Simulation summary

| Compound | Space group | Method | Remark | ΔE_f [eV/atom] |
|---|---|---|---|---|
| orthorhombic SrGa2S2Se2 | Cccm | PET-MAD-S 1.6+D3(BJ) (machine-learned potential) | - | -1.35 |
| rhombohedral Ga3NO3 | R-3m | r2SCAN+rVV10 | - | -1.70 |
| orthorhombic BeCd4SSe4 | Imm2 | PBEsol | - | -0.58 |
| TaNb2Bi3 | I41md | r2SCAN | - | 0.35 |
| cubic Ni2PbO4 (nickel lead oxide) | Fd-3m | mBEEF | doubtful: it includes the strain energy of another functional's geometry | -1.14 |
| Nb4C2PS | P-6m2 | HSE06 | doubtful: it includes the strain energy of another functional's geometry | -0.95 |
| Mg2CdZn2Se5 | R3m | LAK | doubtful: it includes the strain energy of another functional's geometry | -1.08 |
| cubic intermetallic LiYRhBi | F-43m | PBEsol | - | -0.69 |